DFT results

Q: What does ωB97X-D3(BJ) give for the gas-phase protolysis NbCp(CO)4 + HCl → NbCl(CO)4 + CpH?
A: The entropy change from separated reactants to the transition state on the singlet potential energy surface at 298 K and 1 bar is -145.7 J/(mol K) and the ZPE correction to the singlet barrier height measured from the isolated reactants is 2.1 kJ mol⁻¹.

Task: estimate the ωB97X-D3(BJ) result for the gas-phase abstraction Sc(acac)3 + CH3 → Sc(CH3C(O)CHC(CH2)O)(acac)2 + CH4 (acac: acetylacetonate).
Answer: molar activation entropy from infinitely separated reactants along the doublet reaction path at 1 bar and 298 K -137.3 J/(mol K) and zero-point vibrational energy contribution to the enthalpy of activation from separated reactants along the doublet path -1.7 kJ mol⁻¹

Task: estimate the ωB97X-D3(BJ) result for the gas-phase oxygen transfer IrCl3 + N2O → IrOCl3 + N2.
Answer: entropy change from separated reactants to the transition state on the singlet potential energy surface at 298 K and 1 bar -147.2 J/(mol K) and ZPE correction to the singlet barrier height measured from the isolated reactants -5.1 kJ mol⁻¹

Q: What does ωB97X-D3(BJ) give for the gas-phase oxidative addition CoH(PF3)3 + NH3 → CoH2(NH2)(PF3)3?
A: The activation entropy at 298 K and 1 bar (from separated reactants, quintet path) is -122.1 J/(mol K) and the zero-point contribution to the activation enthalpy (from separated reactants, quintet path) is -16.7 kJ/mol.

Task: estimate the ωB97X-D3(BJ) result for the gas-phase abstraction Ru(dmbd)(CO)3 + Br → Ru(CH3C(CH2)C(CH2)CH2)(CO)3 + HBr (dmbd: 2,3-dimethylbutadiene).
Answer: molar activation entropy from infinitely separated reactants along the doublet reaction path at 1 bar and 298 K -124.0 J/(mol K) and zero-point vibrational energy contribution to the enthalpy of activation from separated reactants along the doublet path -19.3 kJ mol⁻¹

Task: estimate the ωB97X-D3(BJ) result for the ligand redistribution SiH2I2(g) + SiH(CH3)3(g) → SiH3I(g) + SiI(CH3)3(g).
Answer: entropy change from separated reactants to the transition state on the singlet potential energy surface at 298 K and 1 bar -163.8 J/(mol K) and ZPE correction to the singlet barrier height measured from the isolated reactants 3.3 kJ mol⁻¹

Q: What does ωB97X-D3(BJ) give for the gas-phase protolysis TiF2I2 + HF → TiF3I + HI?
A: The entropy change from separated reactants to the transition state on the singlet potential energy surface at 298 K and 1 bar is -135.6 J/(mol K) and the ZPE correction to the singlet barrier height measured from the isolated reactants is -7.0 kJ mol⁻¹.

Q: What does ωB97X-D3(BJ) give for the gas-phase ligand exchange Si(CH3)4 + SiH3N(CH3)2 → Si(CH3)3(N(CH3)2) + SiH3CH3?
A: The entropy change from separated reactants to the transition state on the singlet potential energy surface at 298 K and 1 bar is -209.9 J/(mol K) and the ZPE correction to the singlet barrier height measured from the isolated reactants is 14.7 kJ mol⁻¹.